When trigonal SnPbTe4 in P3m1, no. 156 is calculated with r2SCAN+rVV10, the density is 7.25 g/cm³, the energy above competing phases is 141 meV/atom, the cohesive energy is 2.88 eV/atom and the states at Fermi level is 0.63 per eV per atom.

When rhombohedral SnLiF3 in R3m, no. 160 is calculated with r²SCAN, the density is 4.53 g/cm³, the energy above competing phases is 14 meV/atom and the cohesive energy is 4.19 eV/atom.